{"compound": "OH-terminated amorphous SiO2 (4.1 OH nm⁻²)", "system": "etch step (*O)2SiF2 + HCl(g) + NH3(g) → (*O)SiClF2 + *OH + NH3(g) (HCl breaking the Si-O back bond, with NH3 as the proton's relay; once the site has reacted with 1 HF), attack on the 1.61 Å bond of the Si with pre-reaction bonds to F (1.57, 1.58 Å) and O (1.60, 1.61 Å), in a cell of 1.45 nm²", "method": "HSE06-D3(BJ)//r2SCAN+rVV10 with a ωB97M-V cluster correction", "remark": "r2SCAN+rVV10 missed its lab check on barriers; a higher saddle may lie on the way; one patch of a glass that a learned potential made; one site of one small amorphous model; the saddle covers only a later part of the step; the surface is metastable, as it has a lower form", "transition-state energy (relative to the separated reactants) [eV]": -0.57}
{"compound": "H-Si(111) surface with each top Si atom singly terminated", "system": "etch step (*Si)3SiH + Br(g) → (*Si)3Si• + HBr(g) (Br• taking H), 1.15 nm² slab model", "method": "HSE06-D3(BJ)//r2SCAN+rVV10 with a CCSD(T) cluster correction", "remark": "this method missed its lab check on barriers; a barrierless path may exist; semilocal DFT tends to lower or remove radicals' barriers; the saddle may be that of another motion; without the halogen atom's spin-orbit coupling", "transition-state energy (relative to the separated reactants) [eV]": -0.50}